DFT results

AsBGaSb (P3m1) | MACE-MPA-0 (machine-learned potential) (remark: doubtful: the cell is unstable against strain in DFT) | shear modulus (Hill average) 14.38 GPa | Young's modulus (Hill average) 39.89 GPa | elastic constant C11 106.2 GPa | elastic constant C12 55.47 GPa | elastic constant C13 36.88 GPa | elastic constant C33 73.66 GPa
Ti3W3Zn4 (Amm2) | LDA (remark: doubtful: it includes the strain energy of another functional's geometry) | energy of formation 0.14 eV/atom
AsTa (I41md) | PBEsol | elastic constant C44 96.53 GPa | Poisson's ratio (Hill average) 0.276 | longitudinal speed of sound in a polycrystal 5.116 km/s | transverse speed of sound in a polycrystal 2.844 km/s | elastic Debye temperature 366.1 K
MoO6TeZn, isolated sheet, using the CdTeMoO6 cell parameters | r²SCAN | mean distance to the nearest neighbour 1.858 Å | height between the outermost atoms 7.473 Å | mean distance from the Zn site to its 4 nearest neighbours 2.113 Å